First-principles data

When a Zn atom (bonded to 4 O; 3.71 Å from the defect) at an O vacancy holding one H (charge +1; as H on metal; the missing O was bonded to 2 Ga and 1 Zn; nearest metals Zn at 2.0 Å, Ga at 2.5 Å, Ga at 3.3 Å, In at 3.6 Å and In at 3.7 Å) in low-density amorphous InGaZnO4 (4.75 g/cm³) is calculated with LAK on r2SCAN geometries (remark: such values missed their lab check; a learned potential made the glass; includes a lasting rearrangement of the glass; the sign means little, as η is near 1), the ⁶⁷Zn quadrupole coupling constant (C_Q) is -28.3 MHz.